Computed values

r²SCAN+rVV10 predicts that BaSrCu₂ (P6₃mc, No. 186) has a crystal density of 4.49 g/cm³, a formation energy with respect to competing phases of 3 meV atom⁻¹, a crystal binding energy relative to isolated atoms of 3.14 eV atom⁻¹ and a N(EF) of 0.46 per eV per atom. r2SCAN meta-GGA gives MgCoGa₂ (Pnma, No. 62) a crystal density of 6.15 g/cm³, a formation energy with respect to competing phases of -11 meV atom⁻¹, a crystal binding energy relative to isolated atoms of 3.24 eV atom⁻¹ and a N(EF) of 0.16 per eV per atom. r2SCAN meta-GGA predicts that Na₂ZnF₄ (Pbca, No. 61) has a crystal density of 3.56 g/cm³, a formation energy with respect to competing phases of 18 meV atom⁻¹ and a crystal binding energy relative to isolated atoms of 3.83 eV atom⁻¹. DFT (PBE) predicts that AuIn₂ (Fm-3m, No. 225) has a crystal density of 9.47 g/cm³, a formation energy with respect to competing phases of -102 meV atom⁻¹, a crystal binding energy relative to isolated atoms of 2.80 eV atom⁻¹ and a N(EF) of 0.34 per eV per atom. Measurements on it find a density of 10.3 g/cm³.